- amorphous InGaZnO4, O atom (bonded to 2 Ga and 2 Zn; 3.48 Å from the defect) at an O vacancy holding one H (charge +1; as H on metal; the missing O was bonded to 2 In, 1 Ga and 1 Zn; nearest metals Ga at 2.0 Å, In at 2.3 Å, Zn at 2.3 Å, In at 2.4 Å and Zn at 3.3 Å): HSE06 on r2SCAN geometries (remark: such values missed their lab check; a learned potential made the glass) quadrupole coupling C_Q of ¹⁷O 4.51 MHz
- amorphous In-Ga-Zn-O (In:Ga:Zn = 2:1:1), O atom (bonded to 2 In and 1 Ga; 2.76 Å from the defect) at an O vacancy (charge 0; the missing O was bonded to 3 In and 1 Zn; nearest metals Zn at 1.8 Å, In at 1.9 Å, In at 2.1 Å, In at 2.2 Å and In at 3.6 Å): r2SCAN meta-GGA (remark: such values missed their lab check; a learned potential made the glass; includes a lasting rearrangement of the glass) quadrupole coupling C_Q of ¹⁷O 4.40 MHz, field-gradient asymmetry η 0.45
- amorphous InGaO_x (In/Ga = 1/1), O atom (bonded to 2 In and 1 Ga; 2.88 Å from the defect) at interstitial H (charge -1; as H on metal; nearest metals In at 1.8 Å, Ga at 2.7 Å, In at 2.8 Å, Ga at 2.9 Å and Ga at 3.1 Å): LAK on r2SCAN geometries (remark: such values missed their lab check; a learned potential made the glass; usually not the lowest form at this charge) quadrupole coupling C_Q of ¹⁷O 5.30 MHz
- amorphous In-Ga-Zn-O (In:Ga:Zn = 4:2:3), O atom (bonded to 1 In and 3 Zn; 3.49 Å from the defect) at interstitial H (charge +1; as a hydroxyl; nearest metals Ga at 2.3 Å, Zn at 2.4 Å, Ga at 2.8 Å, In at 3.1 Å and Zn at 3.2 Å): LAK on r2SCAN geometries (remark: such values missed their lab check; a learned potential made the glass) quadrupole coupling C_Q of ¹⁷O 2.52 MHz
- amorphous In-Ga-Zn oxide (In:Ga:Zn = 3:1:2), O atom (bonded to 2 In, 1 Ga and 1 Zn; 3.91 Å from the defect) at interstitial H (charge +1; as a hydroxyl; nearest metals In at 2.6 Å, In at 2.6 Å, In at 2.7 Å, Ga at 2.8 Å and Ga at 2.9 Å): LAK on r2SCAN geometries (remark: such values missed their lab check; a learned potential made the glass) quadrupole coupling C_Q of ¹⁷O 2.10 MHz
- amorphous In-Ga-Zn-O (In:Ga:Zn = 2:1:2), O atom (bonded to 3 In and 1 Ga; 3.97 Å from the defect) at interstitial H (charge +1; as a hydroxyl; nearest metals Zn at 2.4 Å, In at 2.5 Å, Ga at 2.5 Å, Ga at 2.5 Å and Zn at 2.6 Å): HSE06 on r2SCAN geometries (remark: such values missed their lab check; a learned potential made the glass) quadrupole coupling C_Q of ¹⁷O 2.89 MHz
- amorphous In-Ga-Zn-O (In:Ga:Zn = 3:2:1), O atom (bonded to 2 In and 1 Ga at 1.84 to 2.12 Å), defect-free, quenched sample 1: r2SCAN meta-GGA (remark: such values missed their lab check; a learned potential made the glass) quadrupole coupling C_Q of ¹⁷O 5.26 MHz, field-gradient asymmetry η 0.25
- amorphous InZnO_x (In/Zn = 2/1), O atom (bonded to 3 In and 1 Zn; to 2 In and 2 Zn without the defect; 3.01 Å from the defect) at interstitial H (charge -1; as a hydroxyl; nearest metals Zn at 2.3 Å, Zn at 2.5 Å, In at 2.7 Å, In at 2.9 Å and In at 2.9 Å): r2SCAN meta-GGA (remark: such values missed their lab check; a learned potential made the glass; it may ionize in a larger cell; metals trap two of the electrons, and in HSE06 such forms are almost never as stable as charge +1; includes a lasting rearrangement of the glass) quadrupole coupling C_Q of ¹⁷O -2.72 MHz, field-gradient asymmetry η 0.14
- amorphous InZnO_x (In/Zn = 5/1), O atom (bonded to 3 In and 1 Zn; 3.90 Å from the defect) at an O vacancy holding two H (charge 0; as two H on metals; the missing O was bonded to 4 In and 1 Zn; nearest metals Zn at 1.7 Å, In at 2.4 Å, In at 2.6 Å, In at 2.7 Å and In at 2.7 Å): HSE06 on r2SCAN geometries (remark: such values missed their lab check; a learned potential made the glass) quadrupole coupling C_Q of ¹⁷O -3.47 MHz
- amorphous In-Ga-Zn-O (In:Ga:Zn = 3:1:1), O atom (bonded to 3 In and 1 Ga at 2.05 to 2.55 Å), defect-free, quenched sample 2: r2SCAN with semicore states (remark: such values missed their lab check; a learned potential made the glass) quadrupole coupling C_Q of ¹⁷O -1.42 MHz
- amorphous Ga2O3, O atom (bonded to 4 Ga at 1.94 to 2.30 Å), defect-free, quenched sample 1: r2SCAN with semicore states (remark: such values missed their lab check; a learned potential made the glass) quadrupole coupling C_Q of ¹⁷O -3.56 MHz
- amorphous In-Ga-Zn-O (In:Ga:Zn = 1:3:2), O atom (bonded to 1 In and 2 Ga; 3.06 Å from the defect) at an O vacancy (charge +2; the missing O was bonded to 2 In and 1 Zn; nearest metals In at 2.2 Å, In at 2.5 Å, Zn at 2.7 Å, Ga at 3.4 Å and Ga at 3.5 Å): LAK on r2SCAN geometries (remark: such values missed their lab check; a learned potential made the glass; includes a lasting rearrangement of the glass) quadrupole coupling C_Q of ¹⁷O 3.87 MHz
- amorphous In-Ga-Zn-O (In:Ga:Zn = 2:2:1), O atom (bonded to 2 In, 1 Ga and 1 Zn; 3.89 Å from the defect) at interstitial H (charge -1; as H on metal; nearest metals Zn at 1.6 Å, In at 1.9 Å, In at 3.0 Å, Zn at 3.3 Å and Zn at 3.3 Å): r2SCAN meta-GGA (remark: such values missed their lab check; a learned potential made the glass; usually not the lowest form at this charge; includes a lasting rearrangement of the glass) quadrupole coupling C_Q of ¹⁷O 2.57 MHz, field-gradient asymmetry η 0.52
- amorphous InZnO_x (In/Zn = 1/1), O atom (bonded to 3 In and 1 Zn; 2.72 Å from the defect) at interstitial H (charge -1; as H on metal; nearest metals Zn at 1.7 Å, Zn at 1.8 Å, In at 2.2 Å, Zn at 3.3 Å and Zn at 3.3 Å): r2SCAN meta-GGA (remark: such values missed their lab check; a learned potential made the glass; usually not the lowest form at this charge; includes a lasting rearrangement of the glass; the sign means little, as η is near 1) quadrupole coupling C_Q of ¹⁷O -2.31 MHz, field-gradient asymmetry η 0.92
- amorphous In-Zn oxide (In:Zn = 1:5), O atom (bonded to 1 In and 3 Zn at 1.94 to 2.13 Å), defect-free, quenched sample 2: HSE06 on r2SCAN geometries (remark: such values missed their lab check; a learned potential made the glass) quadrupole coupling C_Q of ¹⁷O -1.29 MHz